Simulation summary

Task: estimate the SevenNet-l3i5 (machine-learned potential) result for Sr2ScNbO6 [I4/m].
Answer: ΔE<sub>f</sub> -3.08 eV per atom

Q: What does SevenNet-l3i5 (machine-learned potential) give for MnCdSb2S2 [Pm]?
A: The ΔE<sub>f</sub> is -0.27 eV per atom.

Task: estimate the MACE-MPA-0 (machine-learned potential) result for InCo<sub>3</sub>BiS<sub>2</sub> [R-3m].
Answer: ΔE<sub>f</sub> -0.26 eV per atom

Task: estimate the PBE result for nickel monoboride (NiB) [Pnma] (remark: doubtful: it includes the strain energy of another functional's geometry).
Answer: ΔE<sub>f</sub> -0.22 eV per atom
Experimentally, NiB (orthorhombic, Cmcm) has a formation enthalpy of -46.4 kJ/mol (298 K).

Q: What does rev-vdW-DF2 give for VWSe<sub>4</sub> [P-6m2]?
A: The ΔE<sub>f</sub> is -0.63 eV per atom.

Q: What does PBE+D3 give for Na6CdBr8 [Fm-3m]?
A: The ΔE<sub>f</sub> is -1.77 eV per atom.

Task: estimate the PBEsol result for B2 MgAg [Pm-3m].
Answer: ΔE<sub>f</sub> -0.25 eV per atom
In the lab, it shows a formation enthalpy of -37.6 kJ/mol (B2).

Q: What does WC give for Ru<sub>3</sub>ZrN<sub>4</sub> [C2/m] (remark: doubtful: it includes the strain energy of another functional's geometry)?
A: The ΔE<sub>f</sub> is -0.08 eV per atom.

Q: What does LDA give for MgSnO<sub>2</sub> [P4/nmm] (remark: doubtful: it includes the strain energy of another functional's geometry)?
A: The ΔE<sub>f</sub> is -2.01 eV per atom.

Q: What does PBE give for trititanium aluminide (Ti<sub>3</sub>Al) [I4/mmm]?
A: The ΔE<sub>f</sub> is -0.25 eV per atom.
Experimentally, Ti3Al (P63/mmc) has a formation enthalpy of -101.2 kJ/mol (from fcc Al and alpha-Ti).

Q: What does LDA give for Mg3CdF8 [Pmmm]?
A: The ΔE<sub>f</sub> is -3.26 eV per atom.

Task: estimate the LDA result for Ga<sub>2</sub>AlPAs<sub>2</sub> [P3m1].
Answer: ΔE<sub>f</sub> -0.42 eV per atom

Task: estimate the PET-MAD-S 1.6 (machine-learned potential) result for K<sub>2</sub>CdZnAs<sub>2</sub> [P-6m2].
Answer: ΔE<sub>f</sub> -0.56 eV per atom

Task: estimate the SCAN result for NbWO<sub>4</sub> [I-4m2] (remark: doubtful: it includes the strain energy of another functional's geometry).
Answer: ΔE<sub>f</sub> -2.23 eV per atom

Task: estimate the PBEsol result for FeAs2 [Pnnm].
Answer: ΔE<sub>f</sub> -0.34 eV per atom
Experimentally, it has a formation enthalpy of -44 kJ/mol (orthorhombic).

Task: estimate the LDA result for Ti<sub>2</sub>SSe<sub>3</sub> [P3m1] (remark: doubtful: it includes the strain energy of another functional's geometry).
Answer: ΔE<sub>f</sub> -1.23 eV per atom